crystal  symmetry  case  theory  remark  result  measured
monoclinic RhMn2NiSe8  No. 12  -  r²SCAN+rVV10  not the ground state  Poisson's ratio (Hill average) 0.315  -
orthorhombic InTeS  No. 63  -  DFT (r2SCAN)  -  lattice constant a 3.993 Å; lattice constant b 14.23 Å; lattice constant c 5.646 Å  -
tetragonal magnesium boron nitride  No. 123  Fe-on-B substitution (Fe_B), 1/8 substitution  DFT (r2SCAN)  -  lattice constant a 3.086 Å; lattice constant c 7.882 Å; mean distance from the doped site to its 2 nearest neighbours 1.772 Å; change in volume per atom 0.598 %  -
tetragonal Cs4RuO4  No. 87  N-on-O substitution (N_O), 1/16 substitution  DFT (r2SCAN)  not the ground state  net spin moment of the cell 7 μB; largest spin moment on one atom 1.152 μB  -
hexagonal BaPtCu  No. 187  neutral B interstitial defect (B_i), 24-atom host supercell  DFT (PBEsol)  -  density of states within about 0.4 eV of the Fermi level 0.422 states/eV per atom  -
cubic strontium titanium oxide  No. 221  Te-on-Ti substitution (Te_Ti), 1/7 substitution  DD-PBE0  doubtful  calculated widest gap near the Fermi level 1.901 eV  undoped SrTiO3 (Pm-3m): band gap = 3.2 eV (bulk)
orthorhombic Ba6Al3InO12  No. 38  -  DFT (r2SCAN)  -  mean distance from Al to its 5 nearest neighbours 1.935 Å  -
CaLaSi2  Cmcm  (001) surface, 9.8 Å film  DFT (PBEsol)  -  work function 3.86 eV  -
monoclinic Bi3GaS3TeSe2  No. 6  -  r²SCAN+rVV10  -  density 6.372 g/cm³; mean distance to the nearest neighbour 2.619 Å; lattice constant a 6.916 Å; lattice constant b 4.041 Å; lattice constant c 10.41 Å; β of the conventional cell 105.0 °  -
Lu2InF7  Cmmm  -  DFT (r2SCAN)  -  onset of strong absorption (10 per μm) 4.861 eV; reflectance at 589 nm 6.285 %; refractive index at 589 nm 1.669; extinction coefficient at 589 nm 0.000; refractive index at 193 nm 0.896; extinction coefficient at 193 nm 0.552  -
tetragonal CaV2Ga4(1 0 1) slab  No. 139  slab thickness = 12.1 Å  DFT (r2SCAN)  -  density of states within about 0.2 eV of the Fermi level 0.611 states/eV per atom  -
cubic MnRuCoGa  No. 216  neutral Ru on the Co site (Ru_Co), relative to the pure elements, supercell of 32 atoms  BEEF-vdW  doubtful: it includes the strain energy of another functional's geometry  formation energy -0.13 eV  -